HoH3O3 (P63/m), (0001) surface, 3.5 Å film
functional: HSE06 hybrid DFT
largest local magnetic moment (spin contribution): 3.933 μB

HfV2O6 (C2/m), (110) surface, 12.9 Å film
functional: r2SCAN+D3(BJ)
total magnetic moment per atom: 0.22 μB/atom

CdInGaO4 (Cm), F substituting for O (next to 2 Cd, 1 Ga and 1 In), 1 in 16
functional: DFT-LDA
calculated energy separation between the highest filled and lowest empty states: 0.000 eV

Fe5Co2Ni5 (C2/m)
functional: MACE-MPA-0 (machine-learned potential)
Debye temperature from elastic constants: 450.0 K

trigonal MgCd2Se2Te (11-20) surface (P3m1), t_film = 6.6 Å
functional: WC
E_vac − E_VBM: 5.63 eV

tetragonal Ti2RhPtCuAgAl2 (I-4)
functional: r2SCAN meta-GGA
E_f: -0.64 eV per atom

orthorhombic BaPtNiAl5 (1 0 0) surface (Imm2), t_film = 10.3 Å
functional: r2SCAN+rVV10
DOS within ~0.2 eV of EF: 0.523 states/eV per atom

AuAg2 (Immm), Cu substituting for Au, 1 in 9
functional: SevenNet-l3i5 (machine-learned potential)
substitutional energy: 0.46 eV